Computed values

Calculations on GeRuTe in No. 31 with HSE06 yield a theoretical smallest valence-to-conduction band separation at the same k-point of 1.05 eV.
With HSE06, we obtain for Al2SnS4 in C2/c a theoretical smallest valence-to-conduction band separation at the same k-point of 2.66 eV and a density of 3.10 g cm⁻³.
With HSE06, we obtain for KLuMg₆S₈ in No. 164 a theoretical smallest valence-to-conduction band separation at the same k-point of 3.98 eV.
With HSE06, we obtain for AlSb in P-421m a theoretical smallest valence-to-conduction band separation at the same k-point of 1.60 eV. Measurements on AlSb (zincblende, F-43m) find a smallest direct gap of 2.22 eV (298 K, electroreflectance).
With HSE06, we obtain for TlBiS4 in Pcca a theoretical smallest valence-to-conduction band separation at the same k-point of 1.51 eV.
With HSE06, we obtain for Lu₃VO₇ in No. 12 a theoretical smallest valence-to-conduction band separation at the same k-point of 4.60 eV.
With HSE06+D3, we obtain for CaAl₂As₂ in No. 166 a theoretical smallest valence-to-conduction band separation at the same k-point of 1.91 eV, a density of 3.64 g cm⁻³ and an energy relative to competing phases of 43 meV atom⁻¹.
With HSE06, we obtain for ordered In₀.₇₅Ga₀.₂₅Te₀.₂₅Se₀.₇₅ in No. 160 a theoretical smallest valence-to-conduction band separation at the same k-point of 1.22 eV.
With HSE06, we obtain for Sr2Y3N3H4 in I4/mmm a theoretical smallest valence-to-conduction band separation at the same k-point of 1.39 eV.
Calculations on CaTi3O7 in C2/c with r2SCANh yield a theoretical smallest valence-to-conduction band separation at the same k-point of 3.94 eV, a density of 4.07 g cm⁻³ and an energy relative to competing phases of 29 meV atom⁻¹.
With HSE06, we obtain for GaHf₂(CN₂)N₃ in No. 187 a theoretical smallest valence-to-conduction band separation at the same k-point of 3.16 eV.
With r2SCAN+rVV10, we obtain for KTlGa₂Te₃ in No. 12 a theoretical smallest valence-to-conduction band separation at the same k-point of 0.98 eV.
Calculations on wurtzite MgTe in No. 186 with HSE06 yield a theoretical smallest valence-to-conduction band separation at the same k-point of 3.37 eV. Measurements on MgTe (P63mc) find a band gap of 3.49 eV (β, wurtzite, direct).
Calculations on BaAs₂O₆ in No. 162 with HSE06 yield a theoretical smallest valence-to-conduction band separation at the same k-point of 5.76 eV.
Calculations on PbBi₄Ta₂O₁₁Te in No. 13 with HSE06 yield a theoretical smallest valence-to-conduction band separation at the same k-point of 1.97 eV.
Calculations on Ti5O9(SO4) in P-1 with HSE06 yield a theoretical smallest valence-to-conduction band separation at the same k-point of 4.30 eV, a density of 3.61 g cm⁻³ and an energy relative to competing phases of 71 meV atom⁻¹.